First-principles data

beryllium-doped ZrO2 in the polar Pca2_1 phase, Be on 3.12% of cation sites with compensating V_O on 1.56% of O sites, stress-free, one quasi-random Zr31BeO63 cell by r2SCAN+rVV10 → mean Bader net atomic charge on beryllium 1.76 e, mean Bader net atomic charge on zirconium 2.69 e, mean Bader net atomic charge on oxygen -1.35 e
beryllium-doped HfO2 in the polar Pca2_1 phase, Be on 3.12% of cation sites with compensating V_O on 1.56% of O sites, (001) film at +2% biaxial strain, one quasi-random Hf31BeO63 cell by r2SCAN+rVV10 → mean Bader net atomic charge on beryllium 1.76 e, mean Bader net atomic charge on hafnium 2.73 e, mean Bader net atomic charge on oxygen -1.37 e
Be-doped Pbcn HfO2 (6.25 cat.% Be) with compensating O vacancies on 3.12% of O sites, stress-free, one quasi-random Hf30Be2O62 cell by r2SCAN+rVV10 → mean Bader net atomic charge on beryllium 1.76 e, mean Bader net atomic charge on hafnium 2.73 e, mean Bader net atomic charge on oxygen -1.38 e
beryllium-doped Hf0.5Zr0.5O2 in the polar Pca2_1 phase, Be on 3.12% of cation sites with compensating V_O on 1.56% of O sites, (001) film at 0% biaxial strain, one quasi-random Zr16Hf15BeO63 cell by r2SCAN+rVV10 → mean Bader net atomic charge on beryllium 1.76 e, mean Bader net atomic charge on hafnium 2.73 e, mean Bader net atomic charge on zirconium 2.69 e, mean Bader net atomic charge on oxygen -1.36 e